DFT results

[HSE06 hybrid DFT] Er1 O6 Pr3 [R-3] (remark: 4f levels left out): theoretical direct band gap = 5.50 eV
[r2SCAN meta-GGA] Cu1 Mg2 Zn1(100) slab [Cmcm] (remark: on (100), C next to Mg, H to Cu and Mg): r²SCAN barrier height Eb for dissociative chemisorption of gaseous CH₄ = 1.592 eV, E_ads(dissociated CH₄, adjacent fragments, r2SCAN) = 0.66 eV, ETS for CH₄ dissociation in r2SCAN = 1.59 eV
[r2SCAN+U] Mn8 O48 Sc1 Te8 Y7 [P-1]: G-modulus = 69 GPa, E-modulus = 181 GPa
[r2SCAN meta-GGA] B1 Li2 Pt3(221) slab [P4₃32]: specific surface energy = 1.4 J m⁻²
[r2SCAN meta-GGA] O3 Ra1 Zn2 [Immm]: volume = 14 Å^3/atom
[r2SCAN meta-GGA] Zr4Rh7Ge6 [Im-3m]: crystallographic density Dx = 9.31 g/cm3, signed distance to the hull of all other phases (positive above) = -31 meV/atom, E_coh = 5.85 eV/atom, DOS at EF = 0.31 per eV per atom
[r2SCAN meta-GGA] TaGe2 [P6222], (11-20) surface: specific surface energy = 1.5 J m⁻²
[r2SCAN meta-GGA] Cu1 La1 Se3 Sr1 [Pnma]: volume = 25 Å^3/atom
[rev-vdW-DF2] Ag1 Bi3 [Imm2]: formation enthalpy = 0.1 eV/atom
[r2SCAN meta-GGA] Ca1 O6 Sn1 Ti2(011) slab [Amm2]: specific surface energy = 0.9 J m⁻²
[HSE06 hybrid DFT] Ba1 Hg1 Na2 Sb2 [Pmc2₁]: theoretical direct band gap = 0.10 eV, theoretical band gap with SOC = 0.00 eV
[r2SCAN meta-GGA] O4 Rh1 Sr2 [I4/mmm]: crystallographic density Dx = 5.94 g/cm3, signed distance to the hull of all other phases (positive above) = 12 meV/atom, E_coh = 5.12 eV/atom, DOS at EF = 0.30 per eV per atom
[r2SCAN meta-GGA] TiNb2C2 [C2/c], (10-1) surface: Ead of O using r²SCAN = -3.174 eV
[HSE06 hybrid DFT] Cl2 Cs1 I1 [R-3m]: theoretical E_gap = 3.3 eV
[r2SCAN+rVV10] chalcopyrite CdSnP₂(110) slab: specific surface energy = 0.8 J m⁻²
[r2SCAN, harmonic] TiFeSb [F-43m]: softest optical mode frequency at the Γ point (r2SCAN, negative for an unstable mode) = 210 cm⁻¹, highest q = 0 phonon frequency from the analytic part of the r2SCAN dynamical matrix = 261 cm⁻¹, r2SCAN minimum phonon frequency ω_min over cell-doubling modes (< 0 if imaginary) = 103 cm⁻¹, largest imaginary phonon frequency (r2SCAN, given as negative, 0 if none) = 0 cm⁻¹, highest phonon frequency calculated with r2SCAN = 261 cm⁻¹, ⟨ωph⟩ (r2SCAN) = 184 cm⁻¹
[the study of a defect (r2SCAN, against HSE06's band edges)] Mg5ZnN4 [Pmmn], interstitial Ag: formation energy of the defect with the Fermi level at mid-gap, under growth conditions that favour it = 1.89 eV, energy to form the interstitial from its elemental reservoir at a mid-gap Fermi level = 1.70 eV
[PET-MAD, on structures that it relaxed and DFT didn't] Li2 Mn1 O4 Sn1(100) slab [I-4m2] (remark: on (100), N next to Mn, H to Sn): MLIP energy of adjacent coadsorbed NH₃ fragments (MLIP-relaxed structures) = 0.14 eV
[r2SCAN meta-GGA] Au1 Ge32 Si31(310) slab [P-43m]: specific surface energy = 1.4 J m⁻²
[r2SCAN meta-GGA] S2 Te1 Y4 [R-3m]: crystallographic density Dx = 5.05 g/cm3, signed distance to the hull of all other phases (positive above) = 37 meV/atom, E_coh = 5.25 eV/atom, DOS at EF = 0.34 per eV per atom
[r2SCAN+rVV10] As2 O6 Pb1 [P-31m]: interband spacing to the next-higher band at the electron band edge = 2.24 eV, minimum splitting between the top two valence bands near the VBM = 1.42 eV, minimum eigenvalue of the hole effective-mass tensor = 0.39 m0, effective hole mass mh* along the direction of largest mass = 0.95 m0, abs(Ev↑ − Ev↓) = 0.00 eV, energy separation between the highest and second-highest valence bands at the VBM k-point = 1.63 eV
[r2SCAN+U] Bi2MgMnO6 [R3]: volume = 12 Å^3/atom
[G0W0 from r2SCAN (with r2SCAN's spin-orbit coupling added)] Ag2 O3 Si1 [P2₁2₁2₁]: theoretical G₀W₀+SOC gap difference Eg(direct) − Eg(fundamental) = 0.00 eV
[r2SCAN meta-GGA] B32 In15 Ir32 P1 [C2/m]: total magnetic moment per atom = 0.0 μ_B/atom
[r2SCAN meta-GGA] Sn15GeO32 [Fmmm], (211) surface: specific surface energy = 1.7 J m⁻²
[r2SCAN meta-GGA] Li2 Nb4 O11(10-1) slab [C2/c] (remark: perhaps lowered by a distortion): specific surface energy = 0.9 J m⁻²
[r2SCAN meta-GGA] La4 Pt3 [R-3c]: crystallographic density Dx = 9.70 g/cm3, signed distance to the hull of all other phases (positive above) = -6 meV/atom, E_coh = 5.81 eV/atom, DOS at EF = 0.82 per eV per atom
[r2SCAN meta-GGA] Al1 Au2 In1 O4 [P-3m1]: total magnetic moment per atom = 0.0 μ_B/atom
[the study of a defect (r2SCAN, against HSE06's band edges, with one trapped carrier's self-interaction removed)] rutile TiO₂ [P4₂/mnm], Pᵢ: formation energy of the defect with the Fermi level at mid-gap, under growth conditions that favour it = -4.52 eV
[r2SCAN meta-GGA] GdCuZn2 [Cmcm], (010) surface (remark: on (010), next to Gd and Zn): E_ads(dissociated CH₄, adjacent fragments, r2SCAN) = -0.26 eV
[r2SCAN meta-GGA] tetragonal V₂O(PO₄), neutral Va_O, O-rich: E_f = 5.0 eV
[r2SCAN+rVV10] Mg4 Se3 Te1(010) slab [Pmn2₁]: ionization potential (IP) = 6.1 eV